monoclinic La₆As₂TeSe₃ (space group C2/m)
functional: r²SCAN+rVV10
nearest neighbours (La–Se): 3.00 Å
nearest neighbours (La–As): 3.02 Å
nearest neighbours (La–Te): 3.18 Å

cubic francium silver americium chloride Fr₂AgAmCl₆ (space group Fm3̄m)
functional: r²SCAN+rVV10 shifted to the HSE06 gap
direct absorption at 589 nm: 0.00 per μm
efficiency of an ideal solar cell 0.5 μm thick by direct absorption: 9.4 %

C8H20Cl2N2O3Pt (space group P-1)
functional: r²SCAN+rVV10
formation energy: -0.39 eV per atom

K2CuTe2 (space group C2/m)
functional: r²SCAN+rVV10
states at the Fermi level: 0.28 per eV per atom